- Ge₅Si₇ [R3, #146]: PBEsol unit-cell parameter a 6.753 Å, c-axis length 19.32 Å